Simulation summary

1. Ag2CrFSe2 (No. 59), opposite spins on successive (010) layers: DFT-r2SCAN largest local magnetic moment (spin contribution) 3.093 μB, E − E(FM start) 51.63 meV per Cr atom